Calculated properties

When interstitial He at the Si core of the Frank partial of vacancy type in SiC (P63mc) (4H polytype, Burgers vector 1/4[0001], line along ⟨11-20⟩, fault plane (0001), lowest core structure found, one defect per 12.3 Å of line) is calculated with r2SCAN, the nearest-neighbor distance of He in bulk, q = 0 is 2.01 Å, the net charge on the helium atom from Löwdin population analysis, for the bulk defect with total charge 0 is 0.11 e and the ΔV_rel (bulk, q = 0) is 3.5 Å^3.
When helium interstitial at an edge dislocation with Burgers vector b = 1/2⟨111⟩ in Ta (Im-3m) (Burgers vector 1/2⟨111⟩, line along ⟨112⟩, glide plane (110), one defect per 8.0 Å of line) is calculated with PBEsol, the distance between He and its closest neighboring atom at the core is 2.00 Å, the Löwdin Q(He), core site is 0.20 e, the separation between the most favourable binding site and the centre of the dislocation core is 1.6 Å and the Voronoi excess volume of its most favourable core site before segregation is 4.9 %.